Computed values

| crystal | symmetry | system | method | remark | result | measured |
|---|---|---|---|---|---|---|
| La4HfAs5 | I4 | (100) surface, 9.4 Å film | HSE06 | - | density of states N(E) averaged over approximately EF ± 0.2 eV 0.310 states/eV per atom | - |
| Zn8S7Se | P-4m2 | point defect Hg_{Zn} (site 3 of 4), x_Hg = 6.25% | mTASK | - | calculated max. energy gap near EF 3.124 eV; calculated HOMO-LUMO gap 3.124 eV | - |
| CaNbB4 | - | (11-20) surface slab, film thickness ~8 Å | HSE06 | - | calculated band gap 0.00 eV | - |
| TiRh2 | - | (010) film, about 12 Å thick, with Ta for the outermost Ti | LDA | - | density of states N(E) averaged over approximately EF ± 0.2 eV 0.575 states/eV per atom | - |
| Al4NP3 | R3m | point defect Si_{P} (site 3 of 3), sublattice concentration 1/12 | PBEsol+D3(BJ) | doubtful: the moment doesn't fit the electron count, so bands are partly filled on this k-mesh | total spin moment ms of the cell 0.630 μB; largest on-site spin moment 0.111 μB | - |
| Bi4STe5 | P1 | point defect Sb_{Te} (site 5 of 5), sublattice concentration 1/15 | rVV10 | - | substitutional energy 0.86 eV | - |
| Fe5Pt4Pd | P4/mmm | (101) surface, 10.6 Å film | LDA | - | calculated band gap 0.00 eV | - |
| SrCu2Al3 | Cmcm | point defect V_{Sr}^0, 24 atoms per supercell, pure elements as reference | optPBE-vdW | doubtful: it includes the strain energy of another functional's geometry | formation energy E_f 2.09 eV | - |
| rock-salt ScS | Fm-3m | O substituting for S, 1 in 16 | PBEsol | - | density of states N(E) averaged over approximately EF ± 0.4 eV 0.529 states/eV per atom | - |
| TeO2 | Ima2 | (100) surface, 10.4 Å film | LDA | doubtful: the cells may differ in a second way, such as a distortion that only some of them made, so their differences needn't come from the stated change | calculated band gap 2.51 eV | bulk TeO2 (amorphous): optical gap = 3.44 eV |
| Ta14WMo | P4/mmm | neutral O interstitial, 32-atom cell | r²SCAN | - | density of states N(E) averaged over approximately EF ± 0.4 eV 1.026 states/eV per atom | - |
| (100) U2Co2In surface | P4/mbm | film thickness 7.3 Å | PBEsol | - | magnetic moment per atom 0.56 μ_B/atom | - |
| (110) Cs4CrTe4 surface | I-42m | film thickness 5.3 Å | r²SCAN | - | magnetic moment per atom 0.22 μ_B/atom | - |
| cadmium iodide (CdI2) | R-3m | isolated sheet, 3-layer | LDA | - | electron effective mass m* 0.46 m0 | - |
| (11-20) Ba2AuO2I surface | R-3m | film thickness 8.7 Å | MACE-MPA-0 (machine-learned potential) | - | surface energy σ 0.43 J m⁻² | - |
| Sc10Sn3Sb3 | P31m | point defect In_{Sb}, sublattice concentration 1/9 | r²SCAN | - | lattice parameter a 8.423 Å; unit-cell parameter c 6.034 Å; average distance from the dopant site to its 11 nearest neighbors 3.121 Å; volumetric strain based on volume per atom 0.284 % | - |